Calculated properties

Formula  Space group  System  Functional  Result
YNi3Zn2  Cmmm  -  DFT-HSE06  N(E) within ~0.4 eV of E_F 0.430 states/eV per atom
Ti3AlO  Cmcm  (110) surface, 5.8 Å film  HSEsol  calculated energy band gap 0.00 eV
Ta4N5  -  thin (100)-oriented layer, ca. 14 Å thick, outermost nitrogen exchanged for carbon  optPBE-vdW  WF 3.96 eV
Ni2SrSi2  I4/mmm, no. 139  (101) surface, 7.5 Å thick film  DFT (LDA)  N(E) within ~0.2 eV of E_F 0.551 states/eV per atom
In3Pt2  P-3m1, no. 164  Au at the In position (11-fold site), 1 in every 18 substituted  PET-OMat-S (machine-learned potential)  substitutional energy 0.36 eV
distrontium silicate  Fddd, no. 70  (010) surface, 5.1 Å thick film  DFT-PBEsol  surface formation energy 0.64 J/m2
NaO2Cl  C2/c, no. 15  (100) surface, 11.6 Å thick film  DFT-r2SCAN  VBM depth below vacuum 5.51 eV
tritin tetraoxide  P21/c, no. 14  -  r²SCAN+rVV10  electron effective mass m* 0.52 mₑ
Zr5C4O  C2/m, no. 12  -  HSE12s  N(E) within ~0.4 eV of E_F 0.247 states/eV per atom
BiZnCu  F-43m, no. 216  -  DFT-PBEsol  E_f 0.11 eV atom⁻¹
SnAgBa  P213, no. 198  (001) surface, 14.5 Å thick film  HISS  calculated energy band gap 0.00 eV
Ag5CuAu2  I4/mmm, no. 139  -  DFT-PBEsol  N(E) within ~0.4 eV of E_F 0.275 states/eV per atom; polycrystalline shear modulus in the Voigt-Reuss-Hill approximation 40.29 GPa; modulus of elasticity (Hill average) 110.1 GPa; max. Γ phonon freq. (computed cell) 193.5 cm⁻¹; enthalpy of mixing ΔH_mix from the Pm-3m end members AuCu3 and AuAg3 37.33 meV/atom; Poisson's ratio from the Hill-averaged bulk and shear moduli 0.366